First-principles data

| crystal | symmetry | case | method | remark | electron effective mass [electron masses] |
|---|---|---|---|---|---|
| ordered Cs<sub>1.5</sub>Na<sub>0.5</sub>PdH<sub>2</sub> | Amm2 | - | PBEsol | - | 0.29 |
| Sc<sub>2</sub>S<sub>3</sub> (scandium sesquisulfide) | Fddd | +1.6% uniaxial strain along [001], other dimensions held | HSE06 | doubtful | 0.47 |
| TiCd<sub>6</sub>O<sub>8</sub> | Fm-3m | at 4 GPa | r2SCAN | - | 0.23 |
| LaBaSe<sub>2</sub>F | P4/nmm | - | r2SCAN | - | 0.46 |